With GGA-PBEsol, we obtain for La3InO in Pm-3m (on the lattice of Gd3InO) a calculated E_gap of 0.00 eV. When unstrained La3InO (perovskite, Pm-3m) is measured, the band gap is 0 eV (a metal, no gap). Calculations on MnFePtNi in P4mm (at 12 GPa) with GGA-PBEsol (remark: not the ground state; doubtful: the cell's symmetry or starting geometry may have kept it from a lower structure) yield an average volume per atom of 11.6 Å^3/atom. With GGA-PBEsol, we obtain for Fe2PtPdNi2 in P4/mmm a DOS within ~0.2 eV of E_F of 1.121 states/eV per atom, a spin polarisation of the electronic states near the Fermi level of -60.37 %, a G_H of 88.75 GPa, a VRH Young's modulus of 234.6 GPa, an elastic constant C11 of 377.4 GPa and an elastic constant C12 of 105.7 GPa. Calculations on HfP2O6F2 in P-3m1 with rev-vdW-DF2 yield an electron effective mass m* of 0.91 mₑ. Calculations on C5H5N3Te in P-1 with MS1 (remark: doubtful) yield a hole conductivity effective mass (directional harmonic mean) of 2.067 mₑ. Calculations on Cu5Al4 in I4/mmm (-3% uniaxial strain along [100]) with GGA-PBEsol yield a DOS within ~0.2 eV of E_F of 0.313 states/eV per atom, an energy relative to the unstrained structure of 3.504 meV per atom and a uniaxial stress (tension positive) of -3.752 GPa. With GGA-PBEsol, we obtain for Mn5Pt4Au in P4/mmm (remark: not the ground state) an enthalpy of formation of -0.17 eV per atom. Calculations on LiZn2GaS4 in I-42m (-1.6% biaxial strain in the (100) plane) with r²SCAN yield an average volume per atom of 19.4 Å^3/atom.